The (1 0 0) face of cubic HfCa6O8 [Fm-3m, no. 225] was studied in r²SCAN+rVV10, where its γ_surf equals 0.98 J/m^2.